We ran LAK on r2SCAN geometries on monoclinic Ga2O3 (β phase, C2/m) with a substitutional W density of 6.3×10²⁰/cm³ (1.67% of the Ga lattice sites) (neutral dopant in a periodic supercell, site coordinated by 6 O, undoped r2SCAN lattice parameters, C_s site symmetry, without SOC) (remark: not checked against measurements; dopant states pin the Fermi level, so the carrier count is an estimate) and found that its mean energy of the majority-spin W d level in the conduction band (above the valence band edge) is 3.47 eV, its bottom of the majority-spin W d level in the conduction band (above the valence band edge) is 3.42 eV, its top of the majority-spin W d level in the conduction band (above the valence band edge) is 3.52 eV, its filling of the majority-spin W d level in the conduction band is 96 % and its share on W of the majority-spin W d level in the conduction band is 78 %.